Simulation summary

Fe$_{12}$Rh (#148), (4$\bar{3}$$\bar{1}$1) surface; DFT (r2SCAN); surface energy: 2.52 J/m²
Ni$_{3}$IrGe$_{4}$ (#6), (2 1 0) surface, treated as non-magnetic; DFT (r2SCAN); surface energy: 1.54 J/m²
Ce$_{2}$Co$_{15}$Ga$_{2}$ (#166), (01$\bar{1}$5) surface; DFT (r2SCAN); surface energy: 1.98 J/m²
MgFe3Cr8O16 (P-4m2), (211) surface; DFT (r2SCAN) (remark: may be polar); surface energy: 1.66 J/m²
SrCeO3 (Pnma), (010) surface; DFT (r2SCAN); surface energy: 0.96 J/m²
CaCu$_{2}$SnSe$_{4}$ (#82), (1 0 1) surface; DFT (r2SCAN); surface energy: 0.34 J/m²
ordered Cd$_{0.8}$Zn$_{0.2}$Te (#82), (3 1 2) surface; r²SCAN+rVV10; surface energy: 0.39 J/m²
K$_{2}$Pb$_{2}$Te$_{3}$ (#15), (1 0 $\bar{1}$) surface; r²SCAN+rVV10; surface energy: 0.32 J/m²
Ta$_{5}$Si$_{3}$N (#193), (11$\bar{2}$1) surface; DFT (r2SCAN); surface energy: 2.30 J/m²
LuPt$_{2}$Cu$_{3}$ (#160), (02$\bar{2}$1) surface; r²SCAN+rVV10; surface energy: 2.03 J/m²
HoRhO$_{3}$ (#62), (1 1 1) surface; DFT (r2SCAN) (remark: may be polar); surface energy: 2.06 J/m²
manganese orthovanadate (#64), (1 1 0) surface; r²SCAN+U; surface energy: 0.81 J/m²
In$_{2}$SbS (#123), (1 0 1) surface; r²SCAN+rVV10 (remark: perhaps lowered by a distortion); surface energy: 0.47 J/m²
Sr$_{4}$Te$_{3}$ (#166), (01$\bar{1}$5) surface; vdW-DF3-opt2; surface energy: 0.45 J/m²
yttrium ruthenate (#227), (2 1 0) surface; DFT (r2SCAN) (remark: may be polar); surface energy: 1.83 J/m²
Zr2BeAs (P21/m), (10-1) surface; DFT (r2SCAN); surface energy: 2.01 J/m²